Computed values

Ba2AgAu3Bi4 [P-4m2] | r²SCAN+rVV10 | principal component of the electric field gradient at the barium site 1.83 ×10²¹ V/m² | ηQ(Ba) 0.13 | modulus of the barium nuclear quadrupole coupling e²Qq/h 10.4 MHz | highest NQR transition frequency for Ba 5.23 MHz | principal component of the electric field gradient at the silver site -2.07 ×10²¹ V/m² | ηQ(Ag) 0.00